Calculated properties

- fluorinated (111) facet of bixbyite Y2O3 carrying 3.1 F per square nanometre, reaction Y* + 3 F* + HI(g) → Y vacancy + YF2I(g) + HF(g) at a top Y atom (originally bonded to 3 O and 3 F), 1.94 nm² slab cell: RPBE//r2SCAN+rVV10 (remark: r2SCAN+rVV10 missed its lab check on which materials etch) overall reaction energy, normalized per atom removed 6.18 eV
- fluorinated (-111) surface of monoclinic HfO2 with 18.3 F atoms per nm², reaction Hf* + 4 F* + 3 Si(CH3)3(OCH3)(g) → Hf vacancy + HfF(OCH3)3(g) + 3 SiF(CH3)3(g) at a top Hf atom (originally bonded to 6 F; already out on the surface, 6.3 Å from its lattice site), after surface restructuring, in a cell of 1.31 nm²: rev-vdW-DF2//r2SCAN+rVV10 (remark: r2SCAN+rVV10 missed its lab check on which materials etch; the surface has many rebuilt forms, and lower ones may exist; the surface is metastable, as it has a lower form) overall reaction energy, normalized per atom removed 1.74 eV
- GaF3(01-12) + 1 GaF3 unit, reaction Ga* + 3 F* + 3 CH3OH(g) → Ga(OCH3)3(g) + 3 HF(g) at the added Ga atom (originally bonded to 6 F), 2.01 nm² slab cell: ωB97M-V//r2SCAN+rVV10 (remark: r2SCAN+rVV10 missed its lab check on which materials etch) overall reaction energy, normalized per atom removed 3.59 eV
- InF3 (bulk) (R-3c), etch reaction InF3(s) + 2 iPrOH(g) → InF(OiPr)2(g) + 2 HF(g): RPBE//r2SCAN+rVV10 (remark: only r2SCAN+rVV10 has a lab check's verdict) overall reaction energy, normalized per atom removed 2.62 eV
- (-111) face of β-ZrF4, reaction Zr* + 4 F* + 4 SiH4(g) → Zr vacancy + ZrH4(g) + 4 SiH3F(g) at a top Zr atom (originally bonded to 6 F), 1.80 nm² slab cell: RPBE//r2SCAN+rVV10 (remark: r2SCAN+rVV10 missed its lab check on which materials etch) overall reaction energy, normalized per atom removed 5.75 eV
- (110)-oriented MgF2 surface, reaction Mg* + 2 F* + 2 NMe3(g) → Mg vacancy + MgF2(NMe3)2(g) at a top Mg atom (originally bonded to 5 F), 1.58 nm² slab cell: HSE06-D3(BJ)//r2SCAN+rVV10 (remark: not checked against measurements) overall reaction energy, normalized per atom removed 3.50 eV
- fluorinated (111) facet of bixbyite In2O3 carrying 3.4 F per square nanometre, reaction In* + 3 F* + en(g) → In vacancy + InF3(en)(g) (en = ethylenediamine) at a top In atom (originally bonded to 3 O and 3 F), 1.78 nm² slab cell: RPBE//r2SCAN+rVV10 (remark: not checked against measurements) overall reaction energy, normalized per atom removed 2.32 eV
- bulk PbF2 (Fm-3m), etch reaction PbF2(s) + 2 HNMe2(g) → Pb(NMe2)2(g) + 2 HF(g): r2SCAN+rVV10 overall reaction energy, normalized per atom removed 4.31 eV
- glassy HfOF2, reaction Hf* + 4 F* + 4 Ga(NMe2)3(g) → Hf vacancy + Hf(NMe2)4(g) + 4 GaF(NMe2)2(g) at a top Hf atom (originally bonded to 6 F), 1.39 nm² slab cell: HSE06-D3(BJ)//r2SCAN+rVV10 (remark: r2SCAN+rVV10 missed its lab check on which materials etch; one site of one small amorphous model) overall reaction energy, normalized per atom removed 4.32 eV
- (001)-oriented SnF4 surface, reaction Sn* + 4 F* + THF(g) → Sn vacancy + SnF4(THF)(g) at a top Sn atom (originally bonded to 6 F), 1.65 nm² slab cell: r2SCAN+rVV10 (remark: not checked against measurements) overall reaction energy, normalized per atom removed 3.36 eV
- (-111) face of β-ZrF4, reaction Zr* + 4 F* + 2 NH3(g) → Zr vacancy + ZrF4(NH3)2(g) at a top Zr atom (originally bonded to 6 F), 1.80 nm² slab cell: ωB97M-V//r2SCAN+rVV10 (remark: not checked against measurements) overall reaction energy, normalized per atom removed 0.84 eV
- α-AlF3(01-12) at the hexacoordinated surface site, reaction Al* + 3 F* + 2 HCl(g) → Al vacancy + AlFCl2(g) + 2 HF(g) at a top Al atom (originally bonded to 6 F), 1.92 nm² slab cell: rev-vdW-DF2//r2SCAN+rVV10 (remark: r2SCAN+rVV10 missed its lab check on which materials etch) overall reaction energy, normalized per atom removed 5.29 eV
- FeF3 (bulk) (R-3c), etch reaction FeF3(s) + 2 Hhfac(g) → FeF(hfac)2(g) + 2 HF(g): r2SCAN+rVV10 overall reaction energy, normalized per atom removed 1.72 eV
- NiO (bulk) (Fm-3m), etch reaction NiO(s) + 2 HCl(g) + pyridine(g) → NiCl2(py)(g) + H2O(g) (py = pyridine): r2SCAN+rVV10 overall reaction energy, normalized per atom removed -0.37 eV
- (010)-oriented YF3 surface, reaction Y* + 3 F* + 2 Si(CH3)3(OCH3)(g) → Y vacancy + YF(OCH3)2(g) + 2 SiF(CH3)3(g) at a top Y atom (originally bonded to 8 F), 1.66 nm² slab cell: ωB97M-V//r2SCAN+rVV10 (remark: r2SCAN+rVV10 missed its lab check on which materials etch) overall reaction energy, normalized per atom removed 6.75 eV
- (111)-oriented CaF2 surface, reaction Ca* + 2 F* + CH3OH(g) → Ca vacancy + CaF(OCH3)(g) + HF(g) at a top Ca atom (originally bonded to 7 F), 1.52 nm² slab cell: rev-vdW-DF2//r2SCAN+rVV10 (remark: r2SCAN+rVV10 missed its lab check on which materials etch) overall reaction energy, normalized per atom removed 6.57 eV
- (100) face of ZnCl2 in the δ phase, reaction Zn* + 2 Cl* + PEt3(g) → Zn vacancy + ZnCl2(PEt3)(g) at a top Zn atom (originally bonded to 4 Cl), 1.82 nm² slab cell: r2SCAN+rVV10 (remark: not checked against measurements) overall reaction energy, normalized per atom removed 1.28 eV
- (001)-oriented CuCl2 surface, reaction Cu* + 2 Cl* + 2 PEt3(g) → Cu vacancy + CuCl2(PEt3)2(g) at a top Cu atom (originally bonded to 4 Cl), 1.67 nm² slab cell: r2SCAN+rVV10 (remark: not checked against measurements; a lower magnetic state may exist) overall reaction energy, normalized per atom removed 0.31 eV
- (100)-oriented LiF surface, reaction Li* + F* + Hdmae(g) → Li vacancy + Li(dmae)(g) + HF(g) (dmae = 2-dimethylaminoethoxide) at a top Li atom (originally bonded to 5 F), 1.18 nm² slab cell: r2SCAN+rVV10 (remark: this method missed its lab check on which materials etch) overall reaction energy, normalized per atom removed 4.52 eV
- (0001)-oriented LaF3 surface, reaction La* + 3 F* + 3 CF3COOH(g) → La vacancy + La(CF3COO)3(g) + 3 HF(g) at a top La atom (originally bonded to 9 F), 1.33 nm² slab cell: rev-vdW-DF2//r2SCAN+rVV10 (remark: r2SCAN+rVV10 missed its lab check on which materials etch) overall reaction energy, normalized per atom removed 5.12 eV
- CoCl2 (bulk) (R-3m), etch reaction CoCl2(s) + 2 N2H4(g) → CoCl2(N2H4)2(g): ωB97M-V//r2SCAN+rVV10 (remark: only r2SCAN+rVV10 has a lab check's verdict; another spin state is close in energy) overall reaction energy, normalized per atom removed -0.12 eV
- LaCl3(10-10), reaction La* + 3 Cl* + N2H4(g) → La vacancy + LaCl3(N2H4)(g) at a top La atom (originally bonded to 8 Cl), 1.96 nm² cell: ωB97M-V//r2SCAN+rVV10 (remark: not checked against measurements) overall reaction energy, normalized per atom removed 4.13 eV
- CdF2 (bulk) (Fm-3m), etch reaction CdF2(s) + 2 pyridine(g) → CdF2(py)2(g) (py = pyridine): rev-vdW-DF2//r2SCAN+rVV10 (remark: only r2SCAN+rVV10 has a lab check's verdict) overall reaction energy, normalized per atom removed 0.88 eV
- TiO2 (rutile, P4₂/mnm, clean (110) surface), reaction Ti* + 4 CH3SH(g) → Ti vacancy holding 4 H + Ti(SCH3)4(g) at a top Ti atom (originally bonded to 5 O), 1.15 nm² slab cell: rev-vdW-DF2//r2SCAN+rVV10 (remark: r2SCAN+rVV10 missed its lab check on which materials etch; sensitive to the slab's thickness) overall reaction energy, normalized per atom removed 0.64 eV
- MgCl2 (bulk) (R-3m), etch reaction MgCl2(s) + CH3SH(g) → MgCl(SCH3)(g) + HCl(g): r2SCAN+rVV10 overall reaction energy, normalized per atom removed 3.62 eV
- 5-fold site on the ScF3(100) surface, reaction Sc* + 3 F* + 2 Htfac(g) → Sc vacancy + ScF(tfac)2(g) + 2 HF(g) (tfac = trifluoroacetylacetonate) at a top Sc atom (originally bonded to 5 F), 1.62 nm² slab cell: r2SCAN+rVV10 (remark: this method missed its lab check on which materials etch; includes a rearrangement of the surface; the vacancy's form may be peculiar to r2SCAN+rVV10) overall reaction energy, normalized per atom removed 4.21 eV
- (10-14)-oriented MnCl2 surface, reaction Mn* + 2 Cl* + 2 SMe2(g) → Mn vacancy + MnCl2(SMe2)2(g) at a top Mn atom (originally bonded to 5 Cl), 1.58 nm² slab cell: ωB97M-V//r2SCAN+rVV10 (remark: not checked against measurements) overall reaction energy, normalized per atom removed 1.25 eV
- bulk Ga2O3 (C2/m), etch reaction 1/2 Ga2O3(s) + 3 HCl(g) + CH3CN(g) → GaCl3(CH3CN)(g) + 1.5 H2O(g): r2SCAN+rVV10 overall reaction energy, normalized per atom removed -0.93 eV